Computed values

Formula, Space group, Theory, Remark, Magnetic moment [μB per atom]
MoScZnS4, Imma, r2SCAN, -, 0.00
PdSi3, R-3m, r2SCAN, -, 0.00
InMn2LiRb3F11, P4/nmm, r2SCAN+U, the magnetic order is undecided, 0.00
HfLaO, P21/m, r2SCAN, -, 0.00
RuSr3O5, Pnnm, r2SCAN, the magnetic order is undecided, 0.22
BaNaSb, P-62m, r2SCAN+rVV10, -, 0.00
Nb5Si2, Fmmm, r2SCAN, -, 0.00
InCuCa2, I4/mcm, r2SCAN, -, 0.00
HgLi2S2, I4/mmm, r2SCANh, -, 0.00
silicon disulfide (SiS2), Fd-3m, r2SCAN+rVV10, -, 0.00
FeSrSi2O6, P63/mcm, r2SCAN+U, -, 0.00
phosphorus sesquisulfide (P4S3), R3m, r2SCAN+rVV10, -, 0.00